Simulation summary

Q: What does DFT-PBEsol give for the (010) surface of InGa2Al3As6 in Cm (6.1 Å film)?
A: The surface energy γ is 0.77 J/m².

Task: estimate the vdW-DF-cx result for a nanosheet of BiSbTe3 in P2/m, monoclinic (1 layer).
Answer: electron affinity χ 4.38 eV

Task: estimate the PBE0@PBE result for SnSiO4 (110) in C2221, orthorhombic (15.3 Å film).
Answer: calculated VBM–CBM gap 5.10 eV

Task: estimate the DFT-PBE result for NiCu2 in Immm, orthorhombic.
Answer: average Fermi velocity 4.769 10⁵ m/s

Task: estimate the r2SCAN+D3(BJ)-ATM result for C incorporated on the N sublattice (CN) (next to 1 Hf, 1 Ti and 4 Zr) in HfZr2Ti2N5 in Cm, monoclinic (1 in 15).
Answer: density of electronic states g(E) within roughly 0.4 eV on either side of the Fermi level 0.362 states/eV per atom

Task: estimate the DFT-PBEsol result for a sheet of Al2Ga2Te2SeS (remark: doubtful).
Answer: electron affinity χ 3.87 eV

Task: estimate the HSE06@PBE result for a sheet of 3R-MoSe2 in R3m (1 layer).
Answer: electron affinity χ 3.33 eV

Q: What does DFT-PBEsol give for Tl3InGa2C3 in P-62m, hexagonal?
A: The formation enthalpy is 0.82 eV atom⁻¹.

Q: What does DFT (r2SCAN) give for a neutral vacant In site (VIn) in InAl3O6 in R3, rhombohedral (40-atom cell, from the pure elements)?
A: The defect formation enthalpy ΔH_f is 8.29 eV.

Q: What does HSE06@PBE give for the (010) surface of Ga4AlAs5 in Cm (4.1 Å film)?
A: The electron affinity χ is 3.41 eV.

Task: estimate the vdW-DF-cx result for a nanosheet of Hf3S5Se in Cm, monoclinic (1 layer) (remark: doubtful).
Answer: electron affinity χ 5.20 eV

Task: estimate the PET-OMAD-S (machine-learned potential) result for AgCu2Sn2 in C2/m, monoclinic.
Answer: G_Hill 14.25 GPa and Young's modulus (Voigt–Reuss–Hill average) 40.39 GPa